Calculated properties

When Co₂NiCu (No. 11) (+1.5% uniaxial strain along [100]) is calculated with r2SCAN, the net magnetization is 1.09 μ_B/atom.
When CO2 (P42/mnm) (at 6 GPa) is calculated with HSE06+D3, the calculated band gap is 8.55 eV.